Simulation summary

crystal, space group, case, method, remark, result
monoclinic Y2SeSF2, #10, "m/n superlattice, m = 1, n = 1", PBEsol, -, CBM effective mass 0.70 mₑ
cubic perovskite SrNbO3, -, -, HSE06, doubtful: it includes the strain energy of another functional's geometry, ΔEf -2.9 eV/atom